First-principles data

Compound & System & Theory & d(N_ads–Ir_surf), shortest [Å] & d_N–H of the adsorbed species [Å] \\
\hline
NH2 adsorbed on Ir(111) precovered with 7.8 NH per nm² & 1.03 nm² cell & rev-vdW-DF2 & 2.06 & 1.03 \\